Crystal; System; Method; Remark; +1/0 CTL with respect to the VBM of Si [eV]; CTL (+1/0) depth below the Si CBM [eV]; Defect level (+1/0) above EV of a-SiO2 [eV]; Separation between the amorphous SiO2 conduction-band edge and the +1/0 trap level, EC − Et [eV]; 0/-1 CTL with respect to the VBM of Si [eV]; CTL (0/-1) depth below the Si CBM [eV]
SiO2 on Si(110); Si dangling bond (backed by three Si, a centre of the Pb family) near the interface, 0.9 Å into the Si from interface 2; HSE06; "one site in one model; this method failed its lab check"; 0.16; 0.97; 3.75; 3.72; 1.13; 0.00